At the HSE level, Ca2PO3N (Pnma) shows a net magnetic moment μ of 0.0 μB per atom. According to r²SCAN, Zn2MnTa2O8 (C2/c, No. 15) has a net magnetic moment μ of 0.0 μB per atom. At the r²SCAN level, Tb2Cu3Ga5 (P-4m2, No. 115) (remark: 4f moments left out) shows a net magnetic moment μ of 0.0 μB per atom. According to HSE06+D3, Cu2BeSnTe4 (I-4, No. 82) has a net magnetic moment μ of 0.0 μB per atom. At the r²SCAN level, Tm4Ge3Si (Pmm2) (remark: 4f moments left out) shows a net magnetic moment μ of 0.0 μB per atom. According to r²SCAN, Zr3Cd4 (I4/mmm, No. 139) has a net magnetic moment μ of 0.0 μB per atom. According to r²SCAN, L12 NbIr3 has a net magnetic moment μ of 0.0 μB per atom. At the r2SCAN+rVV10 level, CuGeAsTe (R3m) shows a net magnetic moment μ of 0.0 μB per atom. At the r2SCAN+rVV10 level, Rb2VO3 (Cmce, No. 64) shows a net magnetic moment μ of 0.0 μB per atom. According to r²SCAN, FeCo2Al4 (I4/mmm, No. 139) has a net magnetic moment μ of 0.0 μB per atom. According to r²SCAN, Mn4Co8Ga3Si (R-3m) (remark: the magnetic order is undecided) has a net magnetic moment μ of 1.1 μB per atom. According to r2SCAN+rVV10, Ga4SbP3 (Amm2, No. 38) has a net magnetic moment μ of 0.0 μB per atom. At the r2SCAN+rVV10 level, KPN2 (I-42d, No. 122) shows a net magnetic moment μ of 0.0 μB per atom. At the r²SCAN level, Zr2TiSiO8 (P2) shows a net magnetic moment μ of 0.0 μB per atom. At the r²SCAN level, Pb3O2Br2 (Pnma, No. 62) shows a net magnetic moment μ of 0.0 μB per atom. According to HSE06+D3, AlSiCN (P3m1, No. 156) has a net magnetic moment μ of 0.0 μB per atom. At the GGA-PBEsol level, Ti6GaC (R-3, No. 148) shows a net magnetic moment μ of 0.0 μB per atom. According to r²SCAN, NbRuB (Cmcm, No. 63) (remark: the magnetic order is undecided) has a net magnetic moment μ of 0.3 μB per atom. According to r²SCAN, Y36Mo5TeO72 (P-1, No. 2) has a net magnetic moment μ of 0.0 μB per atom. According to r²SCAN, La2C2S (C2/c, No. 15) has a net magnetic moment μ of 0.0 μB per atom. At the r²SCAN level, ZrIrCu (Imma, No. 74) shows a net magnetic moment μ of 0.0 μB per atom. At the r²SCAN level, Gd7YMo12O48 (Cm, No. 8) (remark: the magnetic order is undecided) shows a net magnetic moment μ of 0.1 μB per atom. According to r²SCAN, Mn2Ni5Si (P4/mmm, No. 123) has a net magnetic moment μ of 0.0 μB per atom. According to r²SCAN, He2Ba2CuScO4 (P4/mmm, No. 123) has a net magnetic moment μ of 0.0 μB per atom.